We ran CCSD(T) with measured sublimation enthalpies and rev-vdW-DF2's formation energy of the solid on the reaction 2 [Al(CH3)2Cl]2(g) + NiCl2(g) → NiAl(s) + 3 Al(CH3)Cl2(g) + 5 CH3(g) and found that its reaction enthalpy at 298 K is 6.67 eV.
When the Ge–O complex (GeSi–ON) in β-silicon nitride (most stable configuration of each charge state) is calculated with HSE06 (remark: not checked against measurements), the change in formation energy at a hydrostatic volume change of -1.5% (charge -1, Fermi level at the valence band top) is 93 meV, the change in formation energy at a hydrostatic volume change of +1.5% (charge -1, Fermi level at the valence band top) is -108 meV, the change in formation energy at -2% biaxial strain in the (001) plane (charge -1, Fermi level at the valence band top) is 288 meV, the change in formation energy at +2% biaxial strain in the (001) plane (charge -1, Fermi level at the valence band top) is -420 meV, the change in formation energy at -1% strain under uniaxial stress along [100] in the most favourable orientation (charge -1, Fermi level at the valence band top) is -48 meV and the change in formation energy at +1% strain under uniaxial stress along [100] in the most favourable orientation (charge -1, Fermi level at the valence band top) is -126 meV.